Simulation summary

Crystal  Space group  System  Functional  Remark  Formation energy [eV per atom]  experimental value
RhTiP  P-62m, hexagonal  -  DFT-HSE06  doubtful: it includes the strain energy of another functional's geometry  -1.32  -
AuKRbAs  Ama2, orthorhombic  -  DFT-r2SCAN  doubtful: it includes the strain energy of another functional's geometry  -0.61  -
W5Ta4  P-3m1, trigonal  -  DFT-PBEsol  -  -0.11  -
Ta4HfSi3  I4/mcm, tetragonal  -  OFR2  doubtful: it includes the strain energy of another functional's geometry  -0.53  -
LuHCl  R-3m, rhombohedral  two-dimensional crystal, 1 layer  PET-MAD-S 1.6 (machine-learned potential)  doubtful: it includes the strain energy of another functional's geometry  -1.48  -
LaC8  P6/mmm, hexagonal  -  optPBE-vdW  -  -0.15  -
SnHf2Se6  C2/m, monoclinic  two-dimensional crystal, 1 layer  r2SCAN+D3(BJ)  -  -1.07  -
Rb2RuI6  Fm-3m  -  WC  doubtful: it includes the strain energy of another functional's geometry  -0.98  -
In5As2Sb3  Imm2, orthorhombic  -  DFT-HSE06  doubtful: it includes the strain energy of another functional's geometry  -0.27  -
AlB2-type ZrB2  -  -  r2SCAN+SOC  -  -1.07  formation enthalpy = -308.78 kJ/mol, or -1.0668 eV/atom
K4AgCl5  I4  -  PET-OMAD-S (machine-learned potential)  -  -1.65  -
LaNaSe2  R-3m, rhombohedral  -  DFT-r2SCAN  -  -2.03  -
Au8Pd2Y  C2/m, monoclinic  -  DFT-r2SCAN  -  -0.33  -
SrNa2O2  P-3m1, trigonal  -  r2SCAN+D3(BJ)-ATM  -  -2.05  -
Co4Ni  Immm  -  DFT-HSE06  doubtful: it includes the strain energy of another functional's geometry  -0.10  -
Zr5S4  I4/m, tetragonal  -  MACE-MPA-0 (machine-learned potential)  -  -1.29  -
Ge6TeSe5  Cm  -  rev-vdW-DF2  -  -0.29  -
Hg2ZnCdSe3Te  Cm, monoclinic  -  PET-OMAD-S (machine-learned potential)  -  -0.35  -
Zn4Pd2Ba3  C2/m, monoclinic  -  DFT (LDA)  -  -0.33  -
SnHgAg2S2Se2  C2, monoclinic  -  PET-MAD-S 1.6 (machine-learned potential)  -  -0.31  -
Cu2Ni3Co2Ru  C2/m, monoclinic  -  SevenNet-l3i5 (machine-learned potential)  -  0.11  -
MoTiV2O8  Immm, orthorhombic  -  DFT-r2SCAN  -  -2.65  -
Zr7ScPb8  Cm  -  PET-OMAD-S (machine-learned potential)  -  -0.19  -
Au7Pd5  C2/m, monoclinic  -  rev-vdW-DF2  doubtful: it includes the strain energy of another functional's geometry  -0.06  -